Simulation summary

chalcopyrite AlAgSe$_{2}$ [I-42d], Cd-for-Ag substitution (Cd$_\text{Ag}$), on 1 of 10 sublattice sites by DFT-HSE06 (remark: doubtful: it includes the strain energy of another functional's geometry) => substitution energy E$_{sub}$ 1.13 eV
Al$_{2}$CoS$_{4}$ [I4$_{1}$/amd], Hg-for-Al substitution (Hg$_\text{Al}$), on 1 of 8 sublattice sites by GAM (remark: not the ground state) => substitution energy E$_{sub}$ 2.89 eV
KNaRu2O6 [C2/c], Cs substituting for K, 1 in 4 by r2SCAN+D3(BJ) (remark: not the ground state) => substitution energy E$_{sub}$ 0.35 eV
RuBa$_{2}$LiO$_{6}$ [Fm-3m], Sr-for-Ba substitution (Sr$_\text{Ba}$), on 1 of 8 sublattice sites by MS0 (remark: doubtful: it includes the strain energy of another functional's geometry) => substitution energy E$_{sub}$ 0.22 eV